With DFT-r2SCAN, we obtain for the nickel zirconium sulfide NiZr3S6 (R-3, No. 148) a modulus of elasticity in shear of 38.8 GPa, a Young's modulus (Y) of 98.1 GPa, a Poisson's ratio σ of 0.26, a ρ_calc of 4.42 g/cm3, a bulk modulus of 68.0 GPa and an A^U of 1.1.

Calculations on Zr5O2 (C2/c) with DFT-r2SCAN yield a modulus of elasticity in shear of 78.6 GPa, a Young's modulus (Y) of 201 GPa, a Poisson's ratio σ of 0.28, a ρ_calc of 6.77 g/cm3, a bulk modulus of 151 GPa and an A^U of 0.19.